Calculated properties

cubic ordered Ga0.25Al0.75N (221) in P-43m
functional: r²SCAN
remark: may be polar
surface energy per unit area: 3.19 J m-2

trigonal Sc5O4 (0001) in P-3m1
functional: r²SCAN
surface energy per unit area: 1.18 J m-2

triclinic Mn4CaO5 (212) in P-1
functional: r²SCAN+U
surface energy per unit area: 0.77 J m-2

In3BrCl3 in Pm-3m, (111) surface
functional: r²SCAN+rVV10
remark: perhaps lowered by a distortion
surface energy per unit area: 0.05 J m-2

cubic SbI4 (311) in P-43m
functional: r²SCAN+rVV10
surface energy per unit area: 0.10 J m-2

Mg2PbN in R-3m, (0001) surface
functional: r²SCAN
surface energy per unit area: 0.61 J m-2

rhombohedral Pd3MgCa2 (10-11) in R-3m
functional: r²SCAN
surface energy per unit area: 0.97 J m-2

MgCdI4 in P-3m1, (0001) surface
functional: r²SCAN+rVV10
surface energy per unit area: 0.10 J m-2

SnSe2 in P-3m1, (0001) surface
functional: r²SCAN
surface energy per unit area: 0.03 J m-2

chalcopyrite copper aluminium ditelluride (101)
functional: r²SCAN+rVV10
surface energy per unit area: 0.56 J m-2

tetragonal AuAgPd (116) in I41/amd
functional: r²SCAN
surface energy per unit area: 1.12 J m-2

cubic Ta2Sc2Ca3BaO12 (210) in Pn-3
functional: r²SCAN
surface energy per unit area: 1.56 J m-2

tetragonal GeTe3 (113) in P4/mmm
functional: r²SCAN+rVV10
remark: perhaps lowered by a distortion
surface energy per unit area: 0.30 J m-2

hexagonal BaNiO3 (barium nickel trioxide) in P63cm, (21-30) surface plane, nonmagnetic calculation
functional: r²SCAN
surface energy per unit area: 0.87 J m-2

tetragonal WP (tungsten monophosphide) in I41md, (114) surface plane
functional: r²SCAN
surface energy per unit area: 1.95 J m-2

Zr4O5N2 in I4cm, (111) surface
functional: r²SCAN
surface energy per unit area: 1.21 J m-2